Simulation summary

Within r2SCAN meta-GGA, CoNiZn2 in P4/mmm is found to have a states at the Fermi level per eV per atom of its element (Co 3d) of 0.34, a states at the Fermi level per eV per atom of its element (Ni 3d) of 0.37 and a states at the Fermi level per eV per atom of its element (Zn 3d) of 0.009. BiSn2Te in I41/amd was studied in r2SCAN+rVV10, where its states at the Fermi level per eV per atom of its element (Sn 5s) equals 0.15, its states at the Fermi level per eV per atom of its element (Sn 5p) equals 0.26, its states at the Fermi level per eV per atom of its element (Bi 6s) equals 0.028, its states at the Fermi level per eV per atom of its element (Bi 6p) equals 0.59, its states at the Fermi level per eV per atom of its element (Te 5s) equals 0.021 and its states at the Fermi level per eV per atom of its element (Te 5p) equals 0.34. Au3La2Sb in Fmmm was studied in r2SCAN meta-GGA, where its states at the Fermi level per eV per atom of its element (La 5d) equals 0.56, its states at the Fermi level per eV per atom of its element (La 4f) equals 0.084, its states at the Fermi level per eV per atom of its element (Au 5d) equals 0.038, its states at the Fermi level per eV per atom of its element (Sb 5s) equals 0.013 and its states at the Fermi level per eV per atom of its element (Sb 5p) equals 0.15. Hf3Co4As4 in Pm was studied in r2SCAN meta-GGA, where its states at the Fermi level per eV per atom of its element (Hf 5d) equals 0.31, its states at the Fermi level per eV per atom of its element (Co 3d) equals 0.59, its states at the Fermi level per eV per atom of its element (As 4s) equals 0.009 and its states at the Fermi level per eV per atom of its element (As 4p) equals 0.089. Within r2SCAN meta-GGA, TiNiPt6 in P4/mmm is found to have a states at the Fermi level per eV per atom of its element (Ti 3d) of 0.60, a states at the Fermi level per eV per atom of its element (Ni 3d) of 1.28 and a states at the Fermi level per eV per atom of its element (Pt 5d) of 0.84. Within r2SCAN+U, Ac4FeNi3O12 in P-1 is found to have a states at the Fermi level per eV per atom of its element (Ni 3d) of 0.14, a states at the Fermi level per eV per atom of its element (Fe 3d) of 0.17, a states at the Fermi level per eV per atom of its element (Ac 6d) of 0.002, a states at the Fermi level per eV per atom of its element (Ac 5f) of 0.004 and a states at the Fermi level per eV per atom of its element (O 2p) of 0.14. Within r2SCAN meta-GGA, Ge4InPd3Sr2 in P-4m2 is found to have a states at the Fermi level per eV per atom of its element (Sr 4d) of 0.34, a states at the Fermi level per eV per atom of its element (Pd 4d) of 0.29, a states at the Fermi level per eV per atom of its element (In 5s) of 0.027, a states at the Fermi level per eV per atom of its element (In 5p) of 0.16, a states at the Fermi level per eV per atom of its element (Ge 4s) of 0.071 and a states at the Fermi level per eV per atom of its element (Ge 4p) of 0.51. Within r2SCAN meta-GGA, MoN2Ti in P4/mmm is found to have a states at the Fermi level per eV per atom of its element (Ti 3d) of 0.61, a states at the Fermi level per eV per atom of its element (Mo 4d) of 0.96 and a states at the Fermi level per eV per atom of its element (N 2p) of 0.13. Within r2SCAN meta-GGA, GeNi3Y3 in C2/m is found to have a states at the Fermi level per eV per atom of its element (Y 4d) of 0.72, a states at the Fermi level per eV per atom of its element (Ni 3d) of 0.43, a states at the Fermi level per eV per atom of its element (Ge 4s) of 0.026 and a states at the Fermi level per eV per atom of its element (Ge 4p) of 0.51. AuPd2Ti2 in Cmcm was studied in r2SCAN meta-GGA, where its states at the Fermi level per eV per atom of its element (Ti 3d) equals 1.19, its states at the Fermi level per eV per atom of its element (Pd 4d) equals 0.13 and its states at the Fermi level per eV per atom of its element (Au 5d) equals 0.20. Within r2SCAN meta-GGA, GeLaMgSi in I41/amd is found to have a states at the Fermi level per eV per atom of its element (La 5d) of 0.30, a states at the Fermi level per eV per atom of its element (La 4f) of 0.080, a states at the Fermi level per eV per atom of its element (Ge 4s) of 0.016, a states at the Fermi level per eV per atom of its element (Ge 4p) of 0.15 and a states at the Fermi level per eV per atom of its element (Si 3p) of 0.16. Within r2SCAN meta-GGA, BMoV in Pnma is found to have a states at the Fermi level per eV per atom of its element (V 3d) of 0.48, a states at the Fermi level per eV per atom of its element (Mo 4d) of 0.42 and a states at the Fermi level per eV per atom of its element (B 2p) of 0.055.